DFT results

PBE gives Cs2HF (R-3m) (remark: without LO-TO splitting) an ω_max(Γ) of 592 1/cm.